crystal  system  method  remark  common logarithm of the rate constant of the back reaction in s⁻¹ per site, at 300 °C and unit coverages
the reaction CH3CH2I* → CH2CH2I* + H* on Ru(0001) precovered with 2.5 acac per nm²  1.59 nm² cell, acac: acetylacetonate  harmonic transition-state theory on rev-vdW-DF2  this method missed its lab check on clean surfaces' barriers; an adsorbed state may be short-lived; the barrier may be too high, as the path starts above the reactants' lowest state  2.8
loss of one O atom from adsorbed O3 to the Rh(211) surface, leaving O2* and O*, at a chlorine precoverage of 5.6 atoms per nm²  slab cell with a surface area of 1.07 nm²  harmonic transition-state theory on r²SCAN+rVV10//rev-vdW-DF2  the same calculation in rev-vdW-DF2 missed its lab check on clean surfaces' barriers; an adsorbed state may be short-lived; no saddle, as the path falls straight to the products; the slab's lower magnetic state isn't used; may be too fast, as any rise to the separated fragments isn't counted; a reactant or product has no intact minimum  1.2